rutile VO2 (P42/mnm); HSE06; largest on-site spin moment 0.891 μB
orthorhombic CuBSSe (I2₁2₁2₁); r²SCAN (remark: doubtful: two programs disagree under PBEsol); electron effective mass 0.42 mₑ
trigonal TiTa₃Nb₂C₃ (P3m1); OFR2; density of states N(E) averaged over approximately EF ± 0.2 eV 0.481 states/eV per atom
SnPt2S2Te2Se2 (Cm); r2SCAN+D3(BJ); theoretical density 7.636 g/cc; average nearest-neighbor distance 2.511 Å; a 13.23 Å; unit-cell parameter b 3.811 Å; c 8.682 Å; angle between the a and c axes of the conventional cell 101.7 °
tetragonal V₄ReCu₃As₄ (I4mm); HSEsol (remark: doubtful: the cell and its end members may not have kept one structure); energy relative to the composition-weighted average of VCuAs and VReAs in their P4/nmm forms -37.56 meV atom⁻¹
monoclinic AlIn₂B₂As₅ (Cm); PET-MAD-S 1.6 (machine-learned potential); polycrystalline longitudinal sound velocity 5.178 km/s; vt (polycrystal) 2.993 km/s; elastic-constant Debye temperature TD 361.1 K
CeCuSeTe (R-3m); LDA (remark: doubtful: it includes the strain energy of another functional's geometry); E_form -0.9 eV per atom
Pt3S8 (R-3); r²SCAN; density of states N(E) averaged over approximately EF ± 0.4 eV 0.451 states/eV per atom
orthorhombic CdMg₂S₂Se (Cmc2₁); LDA (remark: doubtful: it includes the strain energy of another functional's geometry); E_form -1.2 eV per atom
orthorhombic BaAgZn₂Ga (Imm2); vdW-DF3-opt1 (remark: doubtful: it includes the strain energy of another functional's geometry); E_form -0.3 eV per atom
CsAcSeTe (R3m), -1.6% uniaxial strain along [0001]; PBEsol+SOC; computed energy band gap 1.7 eV
monoclinic Au₂GeS₃ (Cc); HSE06; average volume per atom 24 Å^3/atom
hexagonal BaRh₃B₂ (P6/mmm), -1% isotropic strain within the (0001) plane; HSE06 (remark: without LO-TO splitting); ω_max(Γ) 578 cm-1
rhombohedral perovskite potassium metaniobate, +1% (101̄0) biaxial strain, out-of-plane dimension fixed; r²SCAN; average nearest-neighbor distance 2.063 Å; shortest O nearest-neighbour distance 1.885 Å; maximum first-shell O–neighbour separation r_max 2.184 Å
monoclinic SnZn₄Te₂Se₃ (Cm); rev-vdW-DF2; electron effective mass 0.24 mₑ
rhombohedral BaSrPtZn (R3m); PBEsol; resistivity ρ at 300 K 39 μΩ cm